DFT results

Within r2SCAN, KAuTe2 (P4/mbm) is found to have a volume of 34.1 Å³/atom.
Within r2SCAN, Ba3As2S8 (C2) is found to have a volume of 27.4 Å³/atom.
Within r2SCAN+U, FeVO3 (Cc) is found to have a volume of 10.2 Å³/atom.
TiFeBe4 (P-6m2) (NM calculation) was studied in r2SCAN, where its volume equals 10.0 Å³/atom.
Gd2Rh6B (R3m) was studied in r2SCAN, where its volume equals 16.0 Å³/atom.
Within r2SCAN, HoMgHO2 (R3m) is found to have a volume of 12.6 Å³/atom.
CeOs3B2 (P6/mmm) was studied in PBE, where its volume equals 13.6 Å³/atom.
CaCu2 (Imma) was studied in PBE, where its volume equals 18.8 Å³/atom.
SrRh6Tl4 (P-6m2) was studied in r2SCAN, where its volume equals 19.7 Å³/atom.
G-phase Zr6Co16Ge7 was studied in r2SCAN, where its volume equals 13.4 Å³/atom.
AgLuAu2Cl6 (P-1) was studied in r2SCAN, where its volume equals 26.0 Å³/atom.
Within PBE, Pt5Ga2Si (Pbam) is found to have a volume of 15.2 Å³/atom.